Calculations on Cs₃BiAs₂F₁₈ in P3̄, No. 147 with SCAN (remark: doubtful: it includes the strain energy of another functional's geometry) yield an E_mix (ref. CsAsF₆ and CsBiF₆, both R3̄) of 4.760 meV/atom.